Within r2SCAN+rVV10//rev-vdW-DF2, cyclo[CCCH₂CH₂CCHCH₂CH](ads) + O(ads) → cyclo[CCCH₂CH₂CCCH₂CH](ads) + OH(ads) on Rh(211) (remark: the same calculation in rev-vdW-DF2 missed its lab check; the slab's lower magnetic state isn't used) is found to have a transition-state energy relative to the separately adsorbed reactants of 1.35 eV.
the reaction Ir(acac)(CO)2* + O* → Ir(CO)2* + CH3C(O)2CHC(CH3)O* on Ir(211) (acac: acetylacetonate) was studied in optB88-vdW//rev-vdW-DF2 (remark: the same calculation in rev-vdW-DF2 missed its lab check; the saddle is only one stage's, and another may be higher; DFT didn't follow the whole path; the saddle is mainly another motion than the bond's breaking), where its transition-state energy relative to the separately adsorbed reactants equals 2.37 eV.
the reaction AlBr* + H* → Al* + HBr* on Al-terminated γ-TiAl(110) was studied in rev-vdW-DF2 (remark: this method missed its lab check; only an estimate, as no saddle converged), where its transition-state energy relative to the separately adsorbed reactants equals 2.51 eV.
Within rev-vdW-DF2, the reaction NH2* + O* → NH* + OH* on Mo(111) (remark: this method missed its lab check) is found to have a transition-state energy relative to the separately adsorbed reactants of 0.78 eV.
Within optB88-vdW//rev-vdW-DF2, the reaction cyclo[C(CC)CCC(CH)CHCH]* + O* → cyclo[C(C)CCC(CC)CHCH]* + OH* on Ru(10-15) (remark: the same calculation in rev-vdW-DF2 missed its lab check) is found to have a transition-state energy relative to the separately adsorbed reactants of 1.80 eV.
CH₃N(C)CH₂* + O* -> CH₃N(C)CH* + OH* on W (110) was studied in optB88-vdW//rev-vdW-DF2 (remark: the same calculation in rev-vdW-DF2 missed its lab check), where its transition-state energy relative to the separately adsorbed reactants equals 1.62 eV.